Computed values

Formula & Case & Method & Result \\
\hline
the gas-phase ligand exchange MoCp2Cl2 + AlH3 → MoHCpCl2 + AlH2Cp & - & ωB97X-D3(BJ) & transition-state entropy at 298 K and 1 bar relative to the separated reactants, triplet path, step 1 of 2 -152.7 J/(mol K); ΔZPE‡ of step 1 of 2, triplet, vs. separated reactants 7.8 kJ/mol \\
the gas-phase ligand exchange PtH(MeCp)(CH3)2 + AlH3 → PtH2(MeCp)(CH3) + AlH2(CH3) & - & ωB97X-D3(BJ) & singlet TS entropy with respect to the isolated reactants (step 1 of 2, 298 K, 1 bar) -162.8 J/(mol K); zero-point energy contribution to the transition-state enthalpy relative to the separated reactants (singlet pathway, step 1 of 2) 7.8 kJ/mol \\
gas-phase ligand-exchange reaction WOCl$_4$ + In(CH$_3$)$_3$ → WO(CH$_3$)Cl$_3$ + In(CH$_3$)$_2$Cl & - & ωB97X-D3(BJ) & singlet TS entropy with respect to the isolated reactants (step 1 of 2, 298 K, 1 bar) -197.5 J/(mol K); zero-point energy contribution to the transition-state enthalpy relative to the separated reactants (singlet pathway, step 1 of 2) 6.7 kJ/mol \\
gas-phase ligand metathesis Pt(acac)2 + SiCl$_4$ → Pt(acac)Cl + SiCl$_3$OC(CH$_3$)(CHC(CH$_3$)(O)) & acac: acetylacetonate & ωB97X-D3(BJ) & singlet TS entropy with respect to the isolated reactants (step 2 of 2, 298 K, 1 bar) -178.2 J/(mol K); zero-point energy contribution to the transition-state enthalpy relative to the separated reactants (singlet pathway, step 2 of 2) 1.7 kJ/mol \\
gas-phase protolysis Ru(CH2CHCH2)2(cod) + HCl → Ru(CH2CHCH2)(cod)Cl + CH3CHCH2 & cod: 1,5-cyclooctadiene & ωB97X-D3(BJ) & singlet TS entropy with respect to the isolated reactants (step 2 of 2, 298 K, 1 bar) -125.4 J/(mol K); zero-point energy contribution to the transition-state enthalpy relative to the separated reactants (singlet pathway, step 2 of 2) 10.7 kJ/mol \\
the gas-phase protolysis IrCl3 + N2H4 → Ir(NH2NH)Cl2 + HCl & - & ωB97X-D3(BJ) & transition-state entropy at 298 K and 1 bar relative to the separated reactants, triplet path, step 1 of 2 -182.6 J/(mol K); ΔZPE‡ of step 1 of 2, triplet, vs. separated reactants 4.0 kJ/mol \\
gas-phase ligand exchange Ir(Me-amd)(CO)2 + AlCl3 → IrCl(CO)2 + Al(Me-amd)Cl2 & Me-amd: N,N'-dimethylacetamidinate & ωB97X-D3(BJ) & singlet TS entropy with respect to the isolated reactants (step 1 of 2, 298 K, 1 bar) -206.5 J/(mol K); zero-point energy contribution to the transition-state enthalpy relative to the separated reactants (singlet pathway, step 1 of 2) 7.4 kJ/mol \\